MgZn5S6 in P3m1 | PBEsol | ΔHf: -0.92 eV atom⁻¹
B20 RuGe in P213, (001) plane strained biaxially by -3% | PBEsol | energy relative to the unstrained structure: 21.84 meV atom⁻¹ | half-trace of the in-plane stress tensor (compression negative): -8.433 GPa
PbSnGe2 in Pmm2 | r²SCAN (remark: doubtful: it includes the strain energy of another functional's geometry) | ΔHf: 0.36 eV atom⁻¹
Al3As2Sb in P3m1 | LDA | elastic stiffness c13: 36.47 GPa | elastic stiffness c33: 133.6 GPa | elastic stiffness c44: 32.00 GPa | Poisson's ratio (Voigt–Reuss–Hill average): 0.271 | empirical-model Hv: 5.525 GPa | polycrystalline longitudinal elastic wave velocity vl: 5.387 km/s